r2SCAN+rVV10 gives a free-standing (-111) film of 2 cation layers cut from monoclinic (P21/c) Hf0.5Zr0.5O2 (Hf and Zr in alternate planes, with 4 H2O taken up on each face per 44 Å² cell) (remark: not checked against measurements) a surface stress f along the 6.73 Å cell axis (f > 0 for tension) of 1.36 N/m, a surface stress τ transverse to the 6.73 Å unit-cell edge (τ > 0 tensile) of 1.43 N/m and an absolute off-diagonal component of the surface stress tensor, with one axis along the 6.73 Å cell edge of 0.15 N/m.